## TlBS2 (R-3m)
r2SCAN+rVV10 results
theoretical band gap: 2.01 eV

## LaCoSi3 (lanthanum cobalt silicide) (I4mm)
r2SCAN results
volume: 16.7 Å³/atom

## MgIr2Si2 (magnesium iridium silicide) (I4/mmm)
time-dependent r2SCAN results
main peak of electron energy loss by TDDFT: 21.6 eV

## NaNdO2 (I41/amd)
PBEsol, with HSE06's band energies results
acoustic phonons' share of the electrons' resistance, to the nearest 5%: 0.00 %
momentum relaxation time of electrons: 21 fs
electron mobility from full matrix elements, along the best axis: 89 cm²/(V s)
size of the Seebeck coefficient with 10¹⁸ electrons per cm³, by that model: 330 μV/K
electrons' density-of-states mass on HSE06's bands: 0.41 mₑ
electron mobility in the basal plane, where the crystal is tetragonal, trigonal or hexagonal: 89 cm²/(V s)